[LDA] Al4SnSiTe2 [I-4]: Debye temperature from elastic constants = 301.6 K
[PBEsol] Be2Zn3S4Se [I-4m2]: Debye temperature from elastic constants = 416.7 K
[MACE-MPA-0 (machine-learned potential)] Ti4TaV3Mn2 [Amm2]: Debye temperature from elastic constants = 316.9 K
[LDA] NaS2F2 [C2/m]: Debye temperature from elastic constants = 348.8 K
[HSE06] GeHf2Te3 [P-3m1]: Debye temperature from elastic constants = 153.9 K
[PBEsol] VMoP2 [Pmc2_1], 2/2 superlattice: Debye temperature from elastic constants = 639.8 K
[PBEsol] Al2ZrTi [P4mm]: Debye temperature from elastic constants = 366.2 K
[r2SCAN] TaAsSe [Pbcm]: Debye temperature from elastic constants = 308.5 K